formula	system	theory	remark	result
dehydrated a-SiO$_{2}$ with 1.4 free OH groups per nm² and strained, exposed Si atoms	band of the O-H stretch of OH bonded to Si (one mode per cell) at the reacting site before the step O-H* + SiMe3(NMe2) → O-SiMe3* + HNMe2, 1.5 nm² cell	r2SCAN+rVV10	such values missed their lab check in r2SCAN+rVV10; one small patch, and a learned potential made the glass	harm. freq. 3845 cm⁻¹; fundamental frequency in the Morse oscillator model 3660 cm⁻¹; harmonic wavenumber after deuteration (H → D) 2800 cm⁻¹
a-InGaZnO$_{4}$ (6.9 OH/nm²)	C atom (bonded to 2 H, C and S) of intact adsorbed EtSH, coverage 0.86 per nm²	r2SCAN ΔSCF on r2SCAN+rVV10 geometries	its lab check passed, but had no case like this; one small patch, and a learned potential made the glass; the surface is metastable, as it has a lower form	C 1s core-electron binding energy (CEBE) from the adsorbate-free substrate's vacuum level on a scale anchored to one measured line 290.79 eV